- short-circuited capacitor of tetragonal P4mm KNbO$_{3}$(001) with Rh-terminated RhAl(001) electrodes, film of 16 cation layers, bottom termination NbO$_{2}$, top termination KO, CsCl-structure RhAl electrodes matched to the film lattice, ideal abrupt interfaces, single-domain, P directed away from the bottom interface, planes numbered from the bottom interface: r2SCAN+rVV10 (remark: not checked against measurements; the electrode is strained by up to 5.6%) out-of-plane polar cation-anion offset in cation plane 1 0.08 Å, out-of-plane polar cation-anion offset in cation plane 2 0.12 Å, out-of-plane polar cation-anion offset in cation plane 3 0.15 Å, out-of-plane polar cation-anion offset in cation plane 4 0.10 Å, out-of-plane polar cation-anion offset in cation plane 5 0.15 Å, out-of-plane polar cation-anion offset in cation plane 6 0.10 Å
- metal–ferroelectric–metal stack (P4mm KNbO$_{3}$ (001) film, TiN (001) electrodes, short-circuited), 17 cation planes thick, ending in KO, rock-salt TiN strained to fit the film, started as one domain, polarity named as it started, planes counted from the interface that the polarization points away from: r2SCAN+rVV10 (remark: not checked against measurements; the electrode is strained by up to 6.0%; the film split into two opposed domains, so its polarization and field are only means) out-of-plane polar cation-anion offset in cation plane 1 0.38 Å, out-of-plane polar cation-anion offset in cation plane 2 0.19 Å, out-of-plane polar cation-anion offset in cation plane 3 0.13 Å, out-of-plane polar cation-anion offset in cation plane 4 0.17 Å, out-of-plane polar cation-anion offset in cation plane 5 0.10 Å, out-of-plane polar cation-anion offset in cation plane 6 0.14 Å
- zero-bias junction of w-Al$_{0.67}$Sc$_{0.33}$N(0001) with Si-terminated CoSi$_{2}$(111) on both sides, 8 cation planes thick, ordered alloy with zigzag chains of the rarer cation, fluorite-type CoSi2 strained to fit the film, abrupt single-domain model, polarized from bottom to top, with one N vacancy in the outermost layer at the top interface, one per 83 Å², neutral cell, planes counted from the interface that the polarization points away from: r2SCAN+rVV10 (remark: not checked against measurements; an electrode reconstructed) out-of-plane polar cation-anion offset in cation plane 1 0.48 Å, out-of-plane polar cation-anion offset in cation plane 2 0.51 Å, out-of-plane polar cation-anion offset in cation plane 3 0.51 Å, out-of-plane polar cation-anion offset in cation plane 4 0.50 Å, out-of-plane polar cation-anion offset in cation plane 5 0.51 Å, out-of-plane polar cation-anion offset in cation plane 6 0.50 Å
- a shorted capacitor of polar (Pca21) Hf0.5Zr0.5O2 (111) between Ru(0001) electrodes, 6 cation planes thick, ordered alloy, hcp Ru strained to fit the film, abrupt single-domain model, polarization counted from cubic fluorite, polarized from bottom to top, with one added O atom just under cation plane 6 from the bottom (by its place in the cubic fluorite), one per 45 Å², neutral cell, planes counted from the interface that the polarization points away from: r2SCAN+rVV10 (remark: not checked against measurements; the added atom left the layer that it was put in) out-of-plane polar cation-anion offset in cation plane 1 0.17 Å, out-of-plane polar cation-anion offset in cation plane 2 0.20 Å, out-of-plane polar cation-anion offset in cation plane 3 0.19 Å, out-of-plane polar cation-anion offset in cation plane 4 0.20 Å, out-of-plane polar cation-anion offset in cation plane 5 0.19 Å, out-of-plane polar cation-anion offset in cation plane 6 0.22 Å
- short-circuited capacitor of tetragonal P4mm PbZr$_{0.5}$Ti$_{0.5}$O$_{3}$(001) with Ni-terminated NiAl(001) electrodes, 16 cation planes thick, ending in (Zr,Ti)O2 below and PbO above, ordered alloy, CsCl-type NiAl strained to fit the film, abrupt single-domain model, polarized away from the top interface, planes counted from the interface that the polarization points away from: r2SCAN+rVV10 (remark: not checked against measurements) out-of-plane polar cation-anion offset in cation plane 1 0.43 Å, out-of-plane polar cation-anion offset in cation plane 2 0.25 Å, out-of-plane polar cation-anion offset in cation plane 3 0.37 Å, out-of-plane polar cation-anion offset in cation plane 4 0.28 Å, out-of-plane polar cation-anion offset in cation plane 5 0.37 Å, out-of-plane polar cation-anion offset in cation plane 6 0.28 Å
- short-circuited capacitor of tetragonal P4mm PbTiO$_{3}$(001) with Ni-terminated NiAl(001) electrodes, film of 16 cation layers, bottom termination TiO$_{2}$, top termination PbO, CsCl-structure NiAl electrodes matched to the film lattice, ideal abrupt interfaces, single-domain, P directed away from the bottom interface, planes numbered from the bottom interface: r2SCAN+rVV10 (remark: not checked against measurements) out-of-plane polar cation-anion offset in cation plane 1 0.33 Å, out-of-plane polar cation-anion offset in cation plane 2 0.39 Å, out-of-plane polar cation-anion offset in cation plane 3 0.32 Å, out-of-plane polar cation-anion offset in cation plane 4 0.42 Å, out-of-plane polar cation-anion offset in cation plane 5 0.31 Å, out-of-plane polar cation-anion offset in cation plane 6 0.42 Å